MgCl2 on SnSe2 by HSE06 with r2SCAN's spin-orbit shift => calculated energy gap of SnSe2 1.45 eV, calculated energy gap of MgCl2 7.44 eV
Sn(100) in contact with Sr-terminated SrZrO3(101) (orthorhombic perovskite structure) by r2SCAN+rVV10 => interface distance d_int 2.81 Å
monoclinic Zn3Mo2O9(001)/monoclinic AlNbO4(20-1) junction by r2SCAN+rVV10 => interfacial work of separation 0.761 J m⁻², minimum interfacial distance 1.91 Å, interface dipole Δ 0.168 eV
cubic BaNbO3(110)/rhombohedral CaGa2As2(11-20) junction by r2SCAN+rVV10 (remark: this method failed a lab check: work of separation) => interfacial work of separation 1.17 J m⁻²
Fe3Co2Ga3 in R3m by r²SCAN => epitaxial strain on GaAs(111) (best simple symmetry-preserving lattice match) 2.0 %
GaN with an a-Tm0.7Si0.3O1.65 overlayer by r2SCAN with hybrid band edges (remark: a learned potential made the glass; 4f levels left out) => valence-band offset ΔE_v (hole barrier) 1.08 eV
cubic ZnS(110)/tetragonal BAsO4(100) junction by r2SCAN+rVV10 => interfacial work of separation 0.311 J m⁻², minimum interfacial distance 2.02 Å, interface dipole Δ -0.586 eV
hexagonal C(0001)/orthorhombic AlTaO4(010) junction by r2SCAN+rVV10 => minimum interfacial distance 3.04 Å, interface dipole Δ -0.321 eV
orthorhombic Ni2Si(100) on orthorhombic SrH2(100) by r2SCAN+rVV10 with HSE06 band edges (remark: this method failed a lab check: a barrier's change between two metals on one substrate) => E_c − E_F at the interface 1.97 eV, E_F − E_v at the interface 2.24 eV
cubic YAg(110)/cubic AlAs(110) junction by r2SCAN+rVV10 (remark: this method failed a lab check: work of separation) => interfacial work of separation 1.80 J m⁻²
rhombohedral Cs2O(0001)/cubic BaSnO3(100) junction, coincidence cell 2 by r2SCAN+rVV10 => interfacial work of separation 0.638 J m⁻², minimum interfacial distance 3.14 Å, interface dipole Δ -2.41 eV
Al0.4375Ga0.5625N/Al0.5625Ga0.4375N on GaN(0001) by HSE06 + SOC => conduction-band edge of Al0.5625Ga0.4375N above that of Al0.4375Ga0.5625N 0.166 eV, calculated energy gap of Al0.4375Ga0.5625N 4.00 eV, calculated energy gap of Al0.5625Ga0.4375N 4.22 eV
Bi2Te2Se/HfNBr vdW heterojunction by r2SCAN+rVV10 => E_b 13.3 meV Å⁻², vertical distance between the layers 3.60 Å, interface dipole Δ 0.0944 eV
cubic YZn(110)/tetragonal CuBSe2(110) junction by r2SCAN+rVV10 (remark: this method failed a lab check: work of separation) => interfacial work of separation 1.86 J m⁻²
orthorhombic YAlO3(100) covered by trigonal AlAsO4(01-12) by r2SCAN+rVV10 with HSE06 band edges => valence-band edge of AlAsO4 above that of YAlO3 -0.329 eV, conduction-band edge of AlAsO4 above that of YAlO3 -1.45 eV
GaP(001)–Ni interface by r2SCAN with HSE06 band edges (remark: this method failed a lab check: a barrier's change between two contacts on one III–V crystal; this method failed a lab check: a barrier's change between two nitrides or other such compounds on Si or Ge) => E_c − E_F at the interface 1.19 eV, E_F − E_v at the interface 1.05 eV [measured: Ni on GaP: Schottky barrier for electrons = 1.27 eV (300 K, n-type, highest reported value)]